| Compound | Space group | System | Method | Remark | Total spin moment per cell [μ_B] | Maximum site-projected spin moment [μ_B] |
|---|---|---|---|---|---|---|
| Al5P2Sb3 | R3m | neutral Sb vacancy (site 1 of 3), 70-atom cell | r2SCAN+D3(BJ)-ATM | doubtful: the moment doesn't fit the electron count, so bands are partly filled on this k-mesh | 0.681 | 0.067 |
| Ca6S5 | C2/m | Sb substituting for S (site 3 of 3), 1 in 15 | r²SCAN | - | 1 | 0.030 |
| BeTe | F-43m | substitutional Fe on the Be site, sublattice concentration 1/16 | PBEsol+U | doubtful: the moment doesn't fit the electron count, so bands are partly filled on this k-mesh | 3.841 | 3.484 |
| Ba2BiNbO6 | R3 | neutral Nb antisite on the Ba site (site 1 of 2), supercell of 30 atoms | r²SCAN | doubtful | 0.500 | 0.138 |